Computed values

| crystal | symmetry | system | theory | remark | result | experiment |
|---|---|---|---|---|---|---|
| Al4CuAu | Cmme | - | GGA-PBEsol | - | cell parameter a 5.156 angstrom; lattice constant b 8.558 angstrom; c-axis lattice parameter 8.673 angstrom | - |
| ordered Mg0.75Hg0.25S0.25Te0.75 | P3m1 | (11-20) surface plane, d_slab = 6.7 Å | HSE06@PBE | - | ionization energy 5.90 eV | - |
| Mo4TaSc | F-43m | - | WC | - | density of electronic states g(E) within roughly 0.4 eV on either side of the Fermi level 0.575 states/eV per atom | - |
| ordered Cd0.5Zn0.5S | R3m | (11-20) surface plane, d_slab = 3.9 Å | GGA-PBEsol | - | ionization energy 6.06 eV | - |
| MoW2Si6 | Fmmm | - | rVV10 | - | theoretical band gap Eg 0.00 eV | - |
| SiGe5N8 | Pm | neutral N vacancy (site 4 of 8), 28-atom cell | r²SCAN | doubtful | net μ_spin per cell 0.500 μ_B; max. atomic spin moment ms 0.155 μ_B | - |
| B1 magnesium selenide | - | - | GLLB-SC | - | theoretical band gap Eg 3.94 eV | MgSe (zinc blende, F-43m): band gap = 4.05 eV (300 K) |
| LaCuOS | P4/nmm | neutral H interstitial, under +1% of biaxial strain in the (001) plane, 32-atom cell, from the pure elements | GGA-PBE | doubtful: it includes the strain energy of another functional's geometry | defect formation energy 2.37 eV | - |
| ordered TlAl0.5In0.5Se2 | I-42m | (100) surface plane, d_slab = 4.0 Å | GGA-PBEsol | - | ionization energy 5.59 eV | - |
| zinc-blende HgSe | F-43m | (110) surface, 4.4 Å film | GGA-PBE | - | ionization energy 5.40 eV | HgSe (F-43m): ionisation energy = 5.8 eV (photoelectric threshold) |
| ordered Mg0.25Zn0.75O | P3m1 | (11-20) surface plane, d_slab = 6.4 Å | LDA | - | ionization energy 6.13 eV | - |
| ordered GaSe0.5S0.5 | P63mc | two-dimensional crystal, 2-layer slab | LDA | doubtful | ionization energy 5.45 eV | - |
| TaTe4 (tantalum tetratelluride) | P4/mcc | (100) surface plane, d_slab = 19.9 Å | GGA-PBE | - | work function Φ 4.70 eV | - |
| MoTaS2Se2 | P-6m2 | - | LDA | doubtful | density of electronic states g(E) within roughly 0.4 eV on either side of the Fermi level 0.397 states/eV per atom | - |
| Al2InP2As | Imm2 | (100) surface plane, d_slab = 6.0 Å | GGA-PBE | - | ionization energy 5.48 eV | - |
| zinc-blende gallium nitride | F-43m | point defect Se_N, 1/16 substitution | GGA-PBE | - | cell parameter a 4.635 angstrom; average distance from the dopant site to its 4 nearest neighbors 2.391 angstrom; ΔV_atom/V_atom 5.798 % | - |
| GaIn5Se6 | Cm | - | PBE+D3(BJ) | - | reciprocal of the direction-averaged inverse hole effective mass 0.106 mₑ | - |
| SnPbI6 | R3 | two-dimensional crystal, 2-layer slab | rev-vdW-DF2 | - | ionization energy 6.22 eV | - |
| 1T-HfS2 | P-3m1 | sheet, 3 layers | HSE06@PBE | - | theoretical band gap Eg 2.01 eV | HfS2 (P-3m1): band gap = 1.96 eV (n-type) |
| Pb3SSeTe | Imm2 | - | PET-OMat-S (machine-learned potential) | - | heat of formation -0.49 eV/atom | - |
| Ga2Al3As3Sb2 | Cm | (010) surface, 4.2 Å film | GGA-PBE | - | surface energy γ 0.45 J/m^2 | - |
| Ta (tantalum) | - | (001) thin film, ca. 13 Å thick, outermost tantalum exchanged for indium | GGA-PBEsol | - | ⟨dNN⟩ 2.829 angstrom; vertical distance between the top and bottom atoms 11.57 angstrom; substituent–host NN distance in the slab 2.929 angstrom | - |
| OsCaBa2O6 | Fm-3m | (110) surface plane, d_slab = 6.0 Å | PET-OMat-S (machine-learned potential) | - | surface energy γ 0.88 J/m^2 | - |
| FeGa3 (iron trigallide) | P42/mnm | (001) surface plane, d_slab = 9.9 Å | r²SCAN | doubtful: it includes the strain energy of another functional's geometry | surface energy γ 1.98 J/m^2 | - |